compound, symmetry, theory, remark, energy relative to the P3221 structure [meV/atom]
α-PbO2-type GeO2, Pbcn, DFT-PBE, doubtful, 4.87
trigonal elemental selenium, "P3_121, trigonal", DFT (LDA), -, 0.00